According to GGA-PBEsol, La3CuN3 (P4/mmm) has a bulk modulus of 125 GPa. At the B1WC level, In2Ti2O7 (C2/m) (-1% biaxial strain in the (001) plane) shows a calculated band gap of 4.71 eV. At the HSE level, CuFePb (P4/nmm) (on the lattice of CuFeSb) shows a magnetic moment of 0.88 μB/atom. At the revTPSS level, MgHfTiAg (P4mm) shows a reflectance at 589 nm of 61.23 %, a refractive index at 589 nm of 3.000, an extinction coefficient at 589 nm of 3.867, a refractive index at 193 nm of 0.886 and an extinction coefficient at 193 nm of 2.013. According to HSE, Sr2NiO2Cl2 (I4/mmm) (spins alternating (001) planes) (remark: doubtful: the run may have ended in a false, metastable or unconverged electronic or spin state) has a magnetic moment of 0.00 μB/atom. According to r²SCAN, Ba2GaTaO6 (Fm-3m) has a formation energy of -3.05 eV/atom. At the DD-r2SCANH level, BaFe2As4O14 (C2/c) (remark: not the ground state) shows a largest spin moment on one atom of 4.341 μB. According to HSE, Zr2AlO (P63/mmc) has a lowest optical phonon at the zone centre (negative if imaginary) of 85.94 cm⁻¹.